| Formula | Symmetry | Theory | Result |
|---|---|---|---|
| Ag2Au8InSn | C2/m, no. 12 | r2SCAN meta-GGA | average distance from In to its 12 nearest neighbors 2.947 angstrom; average distance from Sn to its 12 nearest neighbors 2.967 angstrom |
| Lu3NiGa2In2Ge | Amm2 | r2SCAN meta-GGA | average distance from In to its 12 nearest neighbors 3.028 angstrom |